First-principles data

Crystal; Symmetry; Functional; min(E_non-FM) − E_FM [meV per magnetic atom]
indium iridium oxide InIrO₄; No. 13; r2SCAN; -17.4